Calculated properties

PtAsO4 [I41md, #109] was studied in r2SCAN, where its states at the Fermi level equals 0.26 per eV per atom.

Within r2SCAN, YHf2Ir2 [I4/mmm] is found to have an electrons per atom (filled shells, Y 4d) of 1.8, a band centre from the Fermi level (filled shells, Y 4d) of -2.30 eV, an electrons per atom (filled shells, Hf 5d) of 3.0, a band centre from the Fermi level (filled shells, Hf 5d) of -2.47 eV, an electrons per atom (filled shells, Ir 5d) of 7.9 and a band centre from the Fermi level (filled shells, Ir 5d) of -3.19 eV.

PbGa2Br4 [Cmmm, #65] was studied in r2SCAN shifted to the HSE06 gap with spin–orbit coupling, where its refractive index at 589 nm (along a) equals 2.60, its refractive index at 589 nm (along b) equals 2.62 and its refractive index at 589 nm (along c) equals 2.66.

Within r2SCAN, Ca2Pt5Ge3 [Ibam, #72] is found to have a permittivity at 633 nm (ε1) of -4.1 and a permittivity at 633 nm (ε2) of 16.

Within r2SCAN, Li3TbEr2Se6 [C2/m, #12] is found to have a mean electron mass of 0.44 m_e.

YMg5Cu2 [Immm, #71] was studied in r2SCAN, where its field gradient Vzz (Y) equals 7.12 ×10²¹ V/m², its field gradient's asymmetry (Y) equals 0.35, its field gradient Vzz (Cu) equals 1.73 ×10²¹ V/m², its field gradient's asymmetry (Cu) equals 0.24, its quadrupole coupling size (Cu) equals 9.22 MHz and its highest NQR line (Cu) equals 4.65 MHz.

Hf4SiAs [P4/mcc] was studied in r2SCAN, where its electrons per atom (filled shells, As 4p) equals 3.6 and its band centre from the Fermi level (filled shells, As 4p) equals -4.79 eV.

Within r2SCAN, Au3VTe4 [P-43m, #215] is found to have a r2SCAN gap without the coupling of 0.64 eV.